Computed values

amorphous In-Ga-Zn oxide (In:Ga:Zn = 1:2:1), Ga atom (bonded to 5 O; 3.52 Å from the defect) at an O vacancy holding one H (charge -1; as H on metal; the missing O was bonded to 1 In and 2 Zn; nearest metals Zn at 1.7 Å, Zn at 1.9 Å, In at 2.3 Å, Ga at 3.3 Å and Ga at 3.7 Å) | r2SCAN (remark: not checked against measurements; a learned potential made the glass; metals trap two of the electrons, and in HSE06 such forms are almost never as stable as charge +1; without the cell's charged background, about 0.2 eV higher per unit of positive charge; with the core hole its sign may differ) | initial-state Ga 1s core-level shift (CLS) from the mean Ga binding energy in the defect-free film: -0.07 eV | initial-state ΔBE(Ga 1s) vs. the same atom without the defect: 0.31 eV
amorphous In-Ga-Zn oxide (In:Ga:Zn = 3:2:1), Ga atom (bonded to 5 O; 2.57 Å from the defect) at an O vacancy (charge 0; the missing O was bonded to 1 In, 1 Ga and 2 Zn; nearest metals In at 1.7 Å, Zn at 1.9 Å, Zn at 2.2 Å, Ga at 2.6 Å and In at 3.6 Å) | r2SCAN (remark: not checked against measurements; a learned potential made the glass; includes a lasting rearrangement of the glass; with the core hole its sign may differ) | initial-state Ga 1s core-level shift (CLS) from the mean Ga binding energy in the defect-free film: 0.55 eV | initial-state ΔBE(Ga 1s) vs. the same atom without the defect: 0.09 eV
non-crystalline In–Ga–Zn oxide with [In]:[Ga]:[Zn] = 1:4:1, Ga atom (bonded to 5 O; 2.66 Å from the defect) at interstitial H (charge -1; as a hydroxyl; nearest metals Ga at 2.4 Å, In at 2.4 Å, Ga at 2.5 Å, Zn at 2.6 Å and Ga at 2.7 Å) | r2SCAN (remark: not checked against measurements; a learned potential made the glass; metals trap two of the electrons, and in HSE06 such forms are almost never as stable as charge +1; without the cell's charged background, about 0.2 eV higher per unit of positive charge; with the core hole its sign may differ) | initial-state Ga 1s core-level shift (CLS) from the mean Ga binding energy in the defect-free film: 0.07 eV | initial-state ΔBE(Ga 1s) vs. the same atom without the defect: 0.14 eV
amorphous ternary oxide containing gallium and zinc in a mole ratio of 5 to 1, Ga atom (with a share of the trapped electrons; neighbours O at 1.86, 1.91 and 1.92 Å; nearest metal Ga at 2.49 Å; 1.53 Å from the defect) at an O vacancy (charge 0; the missing O was bonded to 3 Ga; nearest metals Ga at 1.5 Å, Ga at 1.5 Å, Ga at 2.4 Å, Ga at 2.9 Å and Ga at 3.3 Å) | r2SCAN (remark: not checked against measurements; a learned potential made the glass; with the core hole its sign may differ) | initial-state Ga 1s core-level shift (CLS) from the mean Ga binding energy in the defect-free film: -0.54 eV | initial-state ΔBE(Ga 1s) vs. the same atom without the defect: 0.06 eV
amorphous ternary oxide containing indium and gallium in a mole ratio of 1 to 2, Ga atom (bonded to 5 O; 2.84 Å from the defect) at an O vacancy holding one H (charge +1; as H on metal; the missing O was bonded to 1 In and 2 Ga; nearest metals Ga at 1.9 Å, In at 2.3 Å, Ga at 2.5 Å, Ga at 2.8 Å and Ga at 3.5 Å) | r2SCAN (remark: not checked against measurements; a learned potential made the glass; without the cell's charged background, about 0.2 eV higher per unit of positive charge; with the core hole its sign may differ) | initial-state Ga 1s core-level shift (CLS) from the mean Ga binding energy in the defect-free film: -0.26 eV | initial-state ΔBE(Ga 1s) vs. the same atom without the defect: 0.06 eV
amorphous In-Ga oxide (In:Ga = 3:1), Ga atom (bonded to 4 O; 3.57 Å from the defect) at an O vacancy (charge +2; the missing O was bonded to 3 In; nearest metals In at 2.5 Å, In at 2.6 Å, In at 2.9 Å, Ga at 3.1 Å and In at 3.2 Å) | r2SCAN (remark: not checked against measurements; a learned potential made the glass; includes a lasting rearrangement of the glass; without the cell's charged background, about 0.2 eV higher per unit of positive charge; with the core hole its sign may differ) | initial-state Ga 1s core-level shift (CLS) from the mean Ga binding energy in the defect-free film: -0.08 eV | initial-state ΔBE(Ga 1s) vs. the same atom without the defect: 0.09 eV
Ga2O3 (amorphous), Ga atom (bonded to 4 O; 3.00 Å from the defect) at interstitial H (charge +1; as a hydroxyl; nearest metals Ga at 2.3 Å, Ga at 2.4 Å, Ga at 2.7 Å, Ga at 2.7 Å and Ga at 3.0 Å) | r2SCAN (remark: not checked against measurements; a learned potential made the glass; without the cell's charged background, about 0.2 eV higher per unit of positive charge; with the core hole its sign may differ) | initial-state Ga 1s core-level shift (CLS) from the mean Ga binding energy in the defect-free film: -0.03 eV | initial-state ΔBE(Ga 1s) vs. the same atom without the defect: 0.09 eV
amorphous ternary oxide containing indium and gallium in a mole ratio of 1 to 5, Ga atom (bonded to 4 O; 3.88 Å from the defect) at interstitial H (charge -1; as H on metal; nearest metals Ga at 1.6 Å, Ga at 2.9 Å, In at 3.4 Å, In at 3.4 Å and Ga at 3.5 Å) | r2SCAN (remark: not checked against measurements; a learned potential made the glass; usually not the lowest form at this charge; without the cell's charged background, about 0.2 eV higher per unit of positive charge; with the core hole its sign may differ) | initial-state Ga 1s core-level shift (CLS) from the mean Ga binding energy in the defect-free film: 0.23 eV | initial-state ΔBE(Ga 1s) vs. the same atom without the defect: 0.05 eV
amorphous ternary oxide containing indium and gallium in a mole ratio of 2 to 1, Ga atom (bonded to 4 O; 3.53 Å from the defect) at an O vacancy (charge 0; the missing O was bonded to 1 In and 2 Ga; nearest metals Ga at 1.5 Å, In at 2.1 Å, Ga at 2.1 Å, In at 3.0 Å and In at 3.5 Å) | r2SCAN (remark: not checked against measurements; a learned potential made the glass; with the core hole its sign may differ) | initial-state Ga 1s core-level shift (CLS) from the mean Ga binding energy in the defect-free film: 0.38 eV | initial-state ΔBE(Ga 1s) vs. the same atom without the defect: 0.12 eV
non-crystalline In–Ga–Zn oxide with [In]:[Ga]:[Zn] = 3:1:1, Ga atom (bonded to 4 O; 3.13 Å from the defect) at interstitial H (charge -1; as a hydroxyl; nearest metals Ga at 2.4 Å, Zn at 2.5 Å, In at 2.6 Å, In at 2.8 Å and In at 2.9 Å) | r2SCAN (remark: not checked against measurements; a learned potential made the glass; it may ionize in a larger cell; metals trap two of the electrons, and in HSE06 such forms are almost never as stable as charge +1; includes a lasting rearrangement of the glass; without the cell's charged background, about 0.2 eV higher per unit of positive charge; with the core hole its sign may differ) | initial-state Ga 1s core-level shift (CLS) from the mean Ga binding energy in the defect-free film: -0.08 eV | initial-state ΔBE(Ga 1s) vs. the same atom without the defect: 0.04 eV
amorphous ternary oxide containing gallium and zinc in a mole ratio of 1 to 5, Ga atom (bonded to 4 O; 3.93 Å from the defect) at an O vacancy holding one H (charge -1; as H on metal; the missing O was bonded to 4 Zn; nearest metals Zn at 1.9 Å, Zn at 2.0 Å, Zn at 2.1 Å, Zn at 2.2 Å and Zn at 3.4 Å) | r2SCAN (remark: not checked against measurements; a learned potential made the glass; it may ionize in a larger cell; metals trap two of the electrons, and in HSE06 such forms are almost never as stable as charge +1; without the cell's charged background, about 0.2 eV higher per unit of positive charge; with the core hole its sign may differ) | initial-state Ga 1s core-level shift (CLS) from the mean Ga binding energy in the defect-free film: -0.08 eV | initial-state ΔBE(Ga 1s) vs. the same atom without the defect: 0.03 eV
a-InGaZnO4 obtained at a quenching rate of 3 K ps⁻¹, Ga atom (bonded to 4 O; 3.22 Å from the defect) at an O vacancy with one H 2.3 Å away (charge -1; as H on metal; the missing O was bonded to 2 In and 1 Ga; the metals nearest to the vacant site are Ga at 1.4 Å, In at 1.8 Å, In at 2.2 Å, Ga at 3.3 Å and Zn at 3.5 Å) | r2SCAN (remark: not checked against measurements; a learned potential made the glass; metals trap two of the electrons, and in HSE06 such forms are almost never as stable as charge +1; without the cell's charged background, about 0.2 eV higher per unit of positive charge; with the core hole its sign may differ) | initial-state Ga 1s core-level shift (CLS) from the mean Ga binding energy in the defect-free film: -0.04 eV | initial-state ΔBE(Ga 1s) vs. the same atom without the defect: -0.10 eV